DFT results

formula & symmetry & system & functional & remark & result \\
\hline
BaSrCa2Zn4Sn4 & C2/m & - & BEEF-vdW & doubtful & electronic DOS in a window of about ±0.4 eV centered on the Fermi energy 0.269 states/eV per atom \\
Cu3IrCd8 & Pm-3m & - & HSE06 & - & electronic DOS in a window of about ±0.4 eV centered on the Fermi energy 0.348 states/eV per atom \\
Os2Au5Si & Pbam & - & r2SCAN & - & electronic DOS in a window of about ±0.4 eV centered on the Fermi energy 0.548 states/eV per atom \\
SrCaIr3Rh & R3m & - & mBEEF & - & electronic DOS in a window of about ±0.4 eV centered on the Fermi energy 0.976 states/eV per atom \\
UPd2Si2 & I4/mmm & +1.2% (001) biaxial strain & PBEsol & - & electronic DOS in a window of about ±0.4 eV centered on the Fermi energy 1.534 states/eV per atom; strain energy 3.165 meV per atom; avg. in-plane stress (+ = tension) 2.252 GPa \\
Fe2Al9 & P21/c & - & LDA & - & electronic DOS in a window of about ±0.4 eV centered on the Fermi energy 0.462 states/eV per atom \\
TaB2F8 & C2/m & - & LDA & - & electronic DOS in a window of about ±0.4 eV centered on the Fermi energy 0.601 states/eV per atom \\
LaFeSe3 & Pnma & antiferromagnetic order between adjacent (110) planes & PBEsol & - & electronic DOS in a window of about ±0.4 eV centered on the Fermi energy 0.854 states/eV per atom; largest on-site spin moment 2.897 μB; energy relative to the ferromagnetically initialized state 23.63 meV per Fe atom \\
TaMn2S6 & C2/m & treated as non-magnetic & rev-vdW-DF2 & - & electronic DOS in a window of about ±0.4 eV centered on the Fermi energy 0.904 states/eV per atom; ΔE vs. FM start 397.8 meV per Mn atom \\
Au3AgIn3Sb2 & C2221 & - & WC & - & electronic DOS in a window of about ±0.4 eV centered on the Fermi energy 0.357 states/eV per atom \\
NbPdSi & Pnma & +1.2% biaxial strain in the (010) plane & r²SCAN+SOC & - & electronic DOS in a window of about ±0.4 eV centered on the Fermi energy 0.525 states/eV per atom \\
C10H12Cl2AgN4O2 & P-1 & - & r2SCAN & doubtful: a missing or small moment may come from starting with too little spin, or none & electronic DOS in a window of about ±0.4 eV centered on the Fermi energy 0.088 states/eV per atom \\
V3Cr4 & R-3 & at 2.5 gigapascals & LDA & - & electronic DOS in a window of about ±0.4 eV centered on the Fermi energy 0.856 states/eV per atom \\
Pd4ZnO8 & R-3m & - & MGGAC & - & electronic DOS in a window of about ±0.4 eV centered on the Fermi energy 0.577 states/eV per atom \\
TiVSn2S8 & P2/m & - & MS-PBEl & doubtful: the cells may be in different spin or electronic states, so their differences needn't come from the stated change & electronic DOS in a window of about ±0.4 eV centered on the Fermi energy 0.223 states/eV per atom; spin polarisation near the Fermi level 53.40 % \\
CrIr2Ni9 & P4/mmm & - & r2SCAN & - & electronic DOS in a window of about ±0.4 eV centered on the Fermi energy 1.174 states/eV per atom; spin polarisation near the Fermi level -33.09 %; Voigt–Reuss–Hill shear modulus 102.1 GPa; Young's modulus E in the Hill approximation 264.6 GPa; second-order elastic constant C11 299.0 GPa; second-order elastic constant C12 171.6 GPa \\
Mn3Co2PtNi2 & Fmm2 & +2.4% biaxial strain in the (001) plane & r2SCAN & doubtful: it relaxed to a cell whose proportions differ from the given one's by over 8% & electronic DOS in a window of about ±0.4 eV centered on the Fermi energy 0.636 states/eV per atom; largest on-site spin moment 3.861 μB; strain energy 9.534 meV per atom; avg. in-plane stress (+ = tension) 4.717 GPa \\
Sr4Ir4Ga2SiGe & I4mm & ε_[100] = +1.2%, uniaxial & TM & - & electronic DOS in a window of about ±0.4 eV centered on the Fermi energy 0.485 states/eV per atom \\
In4Ga2N3As3 & P3m1 & +2.25% (0001) biaxial strain & PBEsol & - & electronic DOS in a window of about ±0.4 eV centered on the Fermi energy 0.142 states/eV per atom; strain energy 8.420 meV per atom; avg. in-plane stress (+ = tension) 3.071 GPa \\
Pt5PdCo6 & Immm & - & PBEsol & - & electronic DOS in a window of about ±0.4 eV centered on the Fermi energy 1.178 states/eV per atom; spin polarisation near the Fermi level -57.26 %; largest on-site spin moment 1.882 μB \\
WAl12 & Im-3 & - & PBEsol+SOC & - & electronic DOS in a window of about ±0.4 eV centered on the Fermi energy 0.344 states/eV per atom \\
Cs2PbCrCl6 & Fm-3m & no spin & rMS-RPBEl & - & electronic DOS in a window of about ±0.4 eV centered on the Fermi energy 0.825 states/eV per atom \\
Fe5CoAl2 & Pbam & in the Fe5CoGa2 lattice & r2SCAN & doubtful: two programs disagree under PBEsol & electronic DOS in a window of about ±0.4 eV centered on the Fermi energy 0.523 states/eV per atom \\
Y5Ge2O12 & C2/m & - & PBEsol & - & electronic DOS in a window of about ±0.4 eV centered on the Fermi energy 0.643 states/eV per atom \\